Formula & Symmetry & Method & Remark & Result \\
\hline
hexagonal ZrO & P-62m & HSE06 + SOC & - & number density of carriers of each sign without doping at 300 K 1.7e+19 cm⁻³; number density of carriers of each sign without doping at 600 K 2.8e+19 cm⁻³; number density of carriers of each sign without doping at 900 K 4.4e+19 cm⁻³ \\
MgIn₂Te₄ & No. 82 & HSE06 + SOC & - & number density of carriers of each sign without doping at 900 K 8e+14 cm⁻³ \\
Zn₂SnSiAs₄ & No. 82 & r²SCAN + SOC & The undoped crystal's own electrons and holes change the coefficient by 10 μV/K or more up to 10¹⁸ per cm³ at 900 K, and the second set's often at heavier doping and lower temperature too. Those values hang on the gap, and on giving electrons and holes the same relaxation time. r2SCAN usually makes a gap too narrow. HSE06 gives these bands a gap of 1.31 eV & number density of carriers of each sign without doping at 600 K 1.9e+15 cm⁻³; number density of carriers of each sign without doping at 900 K 1e+17 cm⁻³ \\
AuO & No. 15 & HSE06 + SOC & - & number density of carriers of each sign without doping at 300 K 1.4e+19 cm⁻³; number density of carriers of each sign without doping at 600 K 7.3e+19 cm⁻³; number density of carriers of each sign without doping at 900 K 1.6e+20 cm⁻³ \\
Ag2Al2Te3S & C2 & r²SCAN + SOC & - & number density of carriers of each sign without doping at 900 K 1.2e+15 cm⁻³ \\
BaPtAs & No. 198 & r²SCAN + SOC & The undoped crystal's own electrons and holes change the coefficient by 10 μV/K or more up to 10²¹ per cm³ at 300 K, up to 10²¹ at 600 K and up to 10²¹ at 900 K, and the second set's often at heavier doping and lower temperature too. Those values, of which some even have their sign reversed, hang on the overlap, and on giving electrons and holes the same relaxation time. r2SCAN can close a real gap. HSE06 gives these bands no gap & number density of carriers of each sign without doping at 300 K 3.8e+20 cm⁻³; number density of carriers of each sign without doping at 600 K 5.4e+20 cm⁻³; number density of carriers of each sign without doping at 900 K 7.8e+20 cm⁻³ \\
Ag₂In₂Se₃S & No. 5 & HSE06 + SOC & - & number density of carriers of each sign without doping at 600 K 2e+14 cm⁻³; number density of carriers of each sign without doping at 900 K 1.9e+16 cm⁻³ \\
In₂Se₃ & No. 9 & HSE06 + SOC & - & number density of carriers of each sign without doping at 900 K 4.4e+15 cm⁻³ \\
BaAg₂GeSe₂S₂ & No. 5 & r²SCAN + SOC & The undoped crystal's own electrons and holes change the coefficient by 10 μV/K or more up to 10¹⁸ per cm³ at 900 K, and the second set's often at heavier doping and lower temperature too. Those values hang on the gap, and on giving electrons and holes the same relaxation time. r2SCAN usually makes a gap too narrow. HSE06 gives these bands a gap of 1.29 eV & number density of carriers of each sign without doping at 600 K 1.6e+16 cm⁻³; number density of carriers of each sign without doping at 900 K 3.8e+17 cm⁻³ \\
AgCuCdGeSe₄ & No. 82 & r²SCAN + SOC & The undoped crystal's own electrons and holes change the coefficient by 10 μV/K or more up to 10¹⁸ per cm³ at 300 K, up to 10¹⁹ at 600 K and up to 10²⁰ at 900 K, and the second set's often at heavier doping and lower temperature too. Those values, of which some even have their sign reversed, hang on the gap, and on giving electrons and holes the same relaxation time. r2SCAN usually makes a gap too narrow. HSE06 gives these bands a gap of 0.76 eV & number density of carriers of each sign without doping at 300 K 1.9e+17 cm⁻³; number density of carriers of each sign without doping at 600 K 2.2e+18 cm⁻³; number density of carriers of each sign without doping at 900 K 8e+18 cm⁻³ \\
RbBa₄Sb₃O & No. 140 & HSE06 + SOC & - & number density of carriers of each sign without doping at 900 K 4.6e+16 cm⁻³ \\
Zr₃Pd₄Bi₂Sb₂ & No. 121 & HSE06 + SOC & - & number density of carriers of each sign without doping at 600 K 4.4e+16 cm⁻³; number density of carriers of each sign without doping at 900 K 1.3e+18 cm⁻³ \\
stannite Cu₂ZnSiTe₄ & No. 121 & HSE06 + SOC & - & number density of carriers of each sign without doping at 600 K 6.6e+15 cm⁻³; number density of carriers of each sign without doping at 900 K 2.1e+17 cm⁻³ \\
Cd₂ZnSe₃ & No. 44 & HSE06 + SOC & - & number density of carriers of each sign without doping at 900 K 9.3e+14 cm⁻³ \\
ordered Hg₀.₂Cd₀.₈S & No. 160 & r²SCAN + SOC & The undoped crystal's own electrons and holes change the coefficient by 10 μV/K or more up to 10¹⁸ per cm³ at 900 K, and the second set's often at heavier doping and lower temperature too. Those values hang on the gap, and on giving electrons and holes the same relaxation time. r2SCAN usually makes a gap too narrow. HSE06 gives these bands a gap of 1.54 eV & number density of carriers of each sign without doping at 600 K 2.6e+15 cm⁻³; number density of carriers of each sign without doping at 900 K 1e+17 cm⁻³ \\
ordered Mg₀.₅Hg₀.₅Se & No. 31 & r²SCAN + SOC & The undoped crystal's own electrons and holes change the coefficient by 10 μV/K or more up to 10¹⁸ per cm³ at 900 K, and the second set's often at heavier doping and lower temperature too. Those values hang on the gap, and on giving electrons and holes the same relaxation time. r2SCAN usually makes a gap too narrow. HSE06 gives these bands a gap of 1.31 eV & number density of carriers of each sign without doping at 600 K 4.3e+15 cm⁻³; number density of carriers of each sign without doping at 900 K 1.4e+17 cm⁻³ \\
ZnIn₂SnP₄ & No. 121 & r²SCAN + SOC & - & number density of carriers of each sign without doping at 600 K 4.8e+14 cm⁻³; number density of carriers of each sign without doping at 900 K 3.4e+16 cm⁻³ \\
Tl₂HgGeTe₄ & No. 121 & r²SCAN + SOC & The undoped crystal's own electrons and holes change the coefficient by 10 μV/K or more up to 10¹⁹ per cm³ at 300 K, up to 10²⁰ at 600 K and up to 10²⁰ at 900 K, and the second set's often at heavier doping and lower temperature too. Those values, of which some even have their sign reversed, hang on the gap, and on giving electrons and holes the same relaxation time. r2SCAN usually makes a gap too narrow. HSE06 gives these bands a gap of 0.32 eV & number density of carriers of each sign without doping at 300 K 1.1e+18 cm⁻³; number density of carriers of each sign without doping at 600 K 8.8e+18 cm⁻³; number density of carriers of each sign without doping at 900 K 2.7e+19 cm⁻³ \\
SmCuPb & No. 186 & HSE06 hybrid DFT & - & number density of carriers of each sign without doping at 300 K 3.6e+20 cm⁻³; number density of carriers of each sign without doping at 600 K 3.8e+20 cm⁻³; number density of carriers of each sign without doping at 900 K 4.2e+20 cm⁻³ \\
Ir₆Sn₅B₂ & No. 189 & r²SCAN + SOC & The undoped crystal's own electrons and holes change the coefficient by 10 μV/K or more up to 10²¹ per cm³ at 300 K, up to 10²¹ at 600 K and up to 10²¹ at 900 K, and the second set's often at heavier doping and lower temperature too. Those values, of which some even have their sign reversed, hang on the overlap, and on giving electrons and holes the same relaxation time. r2SCAN can close a real gap. HSE06 gives these bands no gap & number density of carriers of each sign without doping at 300 K 8.2e+20 cm⁻³; number density of carriers of each sign without doping at 600 K 9.1e+20 cm⁻³; number density of carriers of each sign without doping at 900 K 1.1e+21 cm⁻³ \\
Sn5O6 & P21/c & r²SCAN + SOC & - & number density of carriers of each sign without doping at 900 K 3.3e+15 cm⁻³ \\
stannite Cu₂ZnSiS₄ & - & r²SCAN + SOC & - & number density of carriers of each sign without doping at 900 K 2.7e+15 cm⁻³ \\
Cu3NbTe3Se & R3m & r²SCAN + SOC & The undoped crystal's own electrons and holes change the coefficient by 10 μV/K or more up to 10¹⁸ per cm³ at 900 K, and the second set's often at heavier doping and lower temperature too. Those values hang on the gap, and on giving electrons and holes the same relaxation time. r2SCAN usually makes a gap too narrow. HSE06 gives these bands a gap of 1.40 eV & number density of carriers of each sign without doping at 600 K 5.8e+15 cm⁻³; number density of carriers of each sign without doping at 900 K 3.2e+17 cm⁻³ \\
Na2CuAs & Cmcm & HSE06 + SOC & - & number density of carriers of each sign without doping at 600 K 1.8e+14 cm⁻³; number density of carriers of each sign without doping at 900 K 2.5e+16 cm⁻³ \\
AlSiTe & R-3m & HSE06 + SOC & - & number density of carriers of each sign without doping at 900 K 1.3e+16 cm⁻³ \\
Mg3Sb2 & P-3m1 & r²SCAN + SOC & The undoped crystal's own electrons and holes change the coefficient by 10 μV/K or more up to 10¹⁸ per cm³ at 600 K and up to 10¹⁹ at 900 K, and the second set's often at heavier doping and lower temperature too. Those values, of which some even have their sign reversed, hang on the gap, and on giving electrons and holes the same relaxation time. r2SCAN usually makes a gap too narrow. HSE06 gives these bands a gap of 0.48 eV & number density of carriers of each sign without doping at 300 K 1.1e+15 cm⁻³; number density of carriers of each sign without doping at 600 K 3.9e+17 cm⁻³; number density of carriers of each sign without doping at 900 K 3.8e+18 cm⁻³ \\
α-CuGaO₂ & - & r²SCAN + SOC & The undoped crystal's own electrons and holes change the coefficient by 10 μV/K or more up to 10¹⁸ per cm³ at 900 K, and the second set's often at heavier doping and lower temperature too. Those values hang on the gap, and on giving electrons and holes the same relaxation time. r2SCAN usually makes a gap too narrow. HSE06 gives these bands a gap of 2.43 eV & number density of carriers of each sign without doping at 900 K 1.1e+17 cm⁻³ \\
Bi₃InO₇ & No. 20 & HSE06 + SOC & - & number density of carriers of each sign without doping at 300 K 1.2e+17 cm⁻³; number density of carriers of each sign without doping at 600 K 1.6e+19 cm⁻³; number density of carriers of each sign without doping at 900 K 1e+20 cm⁻³ \\
Ag2GeS3 & Cc & r²SCAN + SOC & The undoped crystal's own electrons and holes change the coefficient by 10 μV/K or more up to 10¹⁹ per cm³ at 900 K, and the second set's often at heavier doping and lower temperature too. Those values, of which some even have their sign reversed, hang on the gap, and on giving electrons and holes the same relaxation time. r2SCAN usually makes a gap too narrow. HSE06 gives these bands a gap of 1.54 eV & number density of carriers of each sign without doping at 600 K 1.1e+16 cm⁻³; number density of carriers of each sign without doping at 900 K 4e+17 cm⁻³ \\
cubic RuTe₂ & - & r²SCAN + SOC & The undoped crystal's own electrons and holes change the coefficient by 10 μV/K or more up to 10¹⁸ per cm³ at 300 K, up to 10²⁰ at 600 K and up to 10²¹ at 900 K, and the second set's often at heavier doping and lower temperature too. Those values, of which some even have their sign reversed, hang on the gap, and on giving electrons and holes the same relaxation time. r2SCAN usually makes a gap too narrow. HSE06 gives these bands a gap of 0.72 eV & number density of carriers of each sign without doping at 300 K 2.3e+17 cm⁻³; number density of carriers of each sign without doping at 600 K 9.8e+18 cm⁻³; number density of carriers of each sign without doping at 900 K 4e+19 cm⁻³ \\
Sr₂Zn₂As₃ & No. 12 & r²SCAN + SOC & The undoped crystal's own electrons and holes change the coefficient by 10 μV/K or more up to 10¹⁹ per cm³ at 600 K and up to 10¹⁹ at 900 K, and the second set's often at heavier doping and lower temperature too. Those values hang on the gap, and on giving electrons and holes the same relaxation time. r2SCAN usually makes a gap too narrow. HSE06 gives these bands a gap of 0.65 eV & number density of carriers of each sign without doping at 300 K 2.4e+16 cm⁻³; number density of carriers of each sign without doping at 600 K 2e+18 cm⁻³; number density of carriers of each sign without doping at 900 K 1.2e+19 cm⁻³ \\
TaCoSi & No. 62 & HSE06 + SOC & - & number density of carriers of each sign without doping at 300 K 7e+20 cm⁻³; number density of carriers of each sign without doping at 600 K 8.1e+20 cm⁻³; number density of carriers of each sign without doping at 900 K 9.8e+20 cm⁻³ \\